First-principles data

- MgGeO2 (space group Cmc21): rev-vdW-DF2 volume 12.0 A^3/atom
- rhombohedral HgSnAsBi (space group #160): GGA-PBE formation energy from the elements 0.14 eV/atom